HSE06+D3(BJ) run on AgGeSeS2 in C2/m, no. 12, +1.5% (001) biaxial strain finished: average DOS within approximately ±0.2 eV of the Fermi level = 0.406 states/eV per atom, E_strained − E_unstrained = 1.813 meV per atom, mean in-plane stress σ_∥ (positive = tensile) = 0.901 GPa
AM05 run on PdCuSi2 in P4/mmm, no. 123 finished: average DOS within approximately ±0.2 eV of the Fermi level = 0.381 states/eV per atom
WC run on LaPtZnAl2 in I4mm, no. 107 finished: average DOS within approximately ±0.2 eV of the Fermi level = 0.597 states/eV per atom
WC run on BaPtTe in I4_1md, no. 109 finished: average DOS within approximately ±0.2 eV of the Fermi level = 0.089 states/eV per atom
GGA-PBEsol run on BaCaAg2Sn2 in Imm2, no. 44, -2.25% (100) biaxial strain finished: average DOS within approximately ±0.2 eV of the Fermi level = 0.350 states/eV per atom, E_strained − E_unstrained = 6.739 meV per atom, mean in-plane stress σ_∥ (positive = tensile) = -1.946 GPa
r2SCAN+SOC run on Hf3Al2B4 in R32, no. 155, -0.8% strain applied along the [1-100] axis finished: average DOS within approximately ±0.2 eV of the Fermi level = 0.114 states/eV per atom, E_strained − E_unstrained = 0.731 meV per atom, uniaxial stress (tension positive) = -2.398 GPa
r2SCAN+rVV10 run on Zr2Nb5 in R-3m, no. 166 finished: average DOS within approximately ±0.2 eV of the Fermi level = 1.541 states/eV per atom
r2SCAN+SOC run on AgCu2Bi in Pmmn, no. 59, using the InCu2Bi cell parameters finished: average DOS within approximately ±0.2 eV of the Fermi level = 0.429 states/eV per atom
GGA-PBEsol run on C16 Zr2Ni in I4/mcm, no. 140, +0.75% strain applied along the [110] axis finished: average DOS within approximately ±0.2 eV of the Fermi level = 1.034 states/eV per atom, E_strained − E_unstrained = 0.104 meV per atom, uniaxial stress (tension positive) = 0.286 GPa
HSE run on Pd4PtAg4 in I4/mmm, -1% uniaxial strain along [001] finished: average DOS within approximately ±0.2 eV of the Fermi level = 0.349 states/eV per atom, E_strained − E_unstrained = 0.170 meV per atom, uniaxial stress (tension positive) = -0.559 GPa
revTPSS run on HfMoSe3Te in P3m1, no. 156, using the TiMoSe3Te cell parameters finished: average DOS within approximately ±0.2 eV of the Fermi level = 0.236 states/eV per atom
optB88-vdW run on VTaSi in P4/nmm finished: average DOS within approximately ±0.2 eV of the Fermi level = 0.808 states/eV per atom
GGA-PBEsol run on ScHfZnCd in P4mm, no. 99 finished: average DOS within approximately ±0.2 eV of the Fermi level = 0.819 states/eV per atom, Fermi-surface average of v_F = 2.492 10⁵ m/s, Hill-averaged shear modulus G_H = 31.92 GPa, VRH Young's modulus = 86.21 GPa, single-crystal elastic constant C11 = 121.5 GPa, single-crystal elastic constant C12 = 73.76 GPa
r2SCAN+SOC run on Lu4Ir2AgAuC2 in I4/mmm, no. 139 finished: average DOS within approximately ±0.2 eV of the Fermi level = 0.247 states/eV per atom
rVV10 run on Au2Br3Cl in Pm finished: average DOS within approximately ±0.2 eV of the Fermi level = 0.717 states/eV per atom, Hill-averaged shear modulus G_H = 6.03 GPa, VRH Young's modulus = 16.59 GPa, Voigt-Reuss-Hill Poisson ratio ν_VRH = 0.377
DFT-LDA run on Cr2Co in Fd-3m, no. 227, -1.5% (111) biaxial strain (remark: doubtful: the average over energy may be far from the value at the Fermi level itself, and can even change the other way) finished: average DOS within approximately ±0.2 eV of the Fermi level = 1.033 states/eV per atom
vdW-DF3-opt2 run on epsilon-tantalum mononitride in P-62m, no. 189, under an applied pressure of 4 GPa finished: average DOS within approximately ±0.2 eV of the Fermi level = 0.097 states/eV per atom
r²SCAN run on Mn2CoIn in F-43m, no. 216, -1% (111) biaxial strain (remark: not the ground state) finished: average DOS within approximately ±0.2 eV of the Fermi level = 0.721 states/eV per atom, Fermi-surface average of v_F = 3.296 10⁵ m/s, spin polarization near the Fermi level = -44.84 %, maximum local spin moment = 3.780 Bohr magnetons, E_strained − E_unstrained = 1.717 meV per atom, mean in-plane stress σ_∥ (positive = tensile) = -2.119 GPa
HSE06+D3(BJ) run on TaMoS3Te in P3m1, no. 156, +2% (0001) biaxial strain, out-of-plane dimension fixed finished: average DOS within approximately ±0.2 eV of the Fermi level = 0.163 states/eV per atom, spin polarization near the Fermi level = -55.64 %, maximum local spin moment = 0.376 Bohr magnetons, E_strained − E_unstrained = 11.35 meV per atom, mean in-plane stress σ_∥ (positive = tensile) = 4.527 GPa
r2SCAN+rVV10 run on BaCo2Sn2 in I4/mmm, no. 139 finished: average DOS within approximately ±0.2 eV of the Fermi level = 0.856 states/eV per atom, spin polarization near the Fermi level = -33.52 %, maximum local spin moment = 1.629 Bohr magnetons
r2SCAN+rVV10 run on Ca3AlO in Pm-3m, no. 221, using the Ca3InO cell parameters finished: average DOS within approximately ±0.2 eV of the Fermi level = 0.649 states/eV per atom
WC run on CoAuCu in P3m1, no. 156, +3% (11-20) biaxial strain finished: average DOS within approximately ±0.2 eV of the Fermi level = 0.989 states/eV per atom, Fermi-surface average of v_F = 3.327 10⁵ m/s, spin polarization near the Fermi level = -69.53 %, maximum local spin moment = 1.738 Bohr magnetons, E_strained − E_unstrained = 19.91 meV per atom, mean in-plane stress σ_∥ (positive = tensile) = 7.479 GPa
MS0 run on MgNi3Ag2 in P-3m1, no. 164 finished: average DOS within approximately ±0.2 eV of the Fermi level = 0.645 states/eV per atom
GGA-PBEsol run on La2Ag2SiSn in P3m1, no. 156 finished: average DOS within approximately ±0.2 eV of the Fermi level = 0.206 states/eV per atom, Hill-averaged shear modulus G_H = 39.35 GPa, VRH Young's modulus = 100.5 GPa, single-crystal elastic constant C11 = 146.2 GPa, single-crystal elastic constant C12 = 65.66 GPa, single-crystal elastic constant C13 = 53.32 GPa
rev-vdW-DF2 run on AlB4N4P in R3m, no. 160, applied [11-20]–[1-100] shear of +2.4% finished: average DOS within approximately ±0.2 eV of the Fermi level = 0.026 states/eV per atom
LAK run on YNiZnSi2 in I-4m2, no. 119 finished: average DOS within approximately ±0.2 eV of the Fermi level = 0.222 states/eV per atom
SCAN run on Y3PdIn2Al3 in P-62m, no. 189 finished: average DOS within approximately ±0.2 eV of the Fermi level = 0.288 states/eV per atom
DFT-LDA run on RhAuSn2 in P-3m1, no. 164 finished: average DOS within approximately ±0.2 eV of the Fermi level = 0.418 states/eV per atom
GGA-PBEsol run on In2CO in R-3m finished: average DOS within approximately ±0.2 eV of the Fermi level = 0.139 states/eV per atom, Hill-averaged shear modulus G_H = 42.92 GPa, VRH Young's modulus = 116.1 GPa, single-crystal elastic constant C11 = 202.4 GPa, single-crystal elastic constant C12 = 106.2 GPa, single-crystal elastic constant C13 = 79.62 GPa
GGA-PBEsol run on Mg2CoSn in P6_3/mmc, no. 194 finished: average DOS within approximately ±0.2 eV of the Fermi level = 0.571 states/eV per atom
GGA-PBEsol run on VTa2N3 in R32, on the lattice of VW2N3 finished: average DOS within approximately ±0.2 eV of the Fermi level = 0.058 states/eV per atom
AM05 run on Co2NiAl2 in R3m finished: average DOS within approximately ±0.2 eV of the Fermi level = 1.048 states/eV per atom, spin polarization near the Fermi level = -60.24 %, maximum local spin moment = 1.050 Bohr magnetons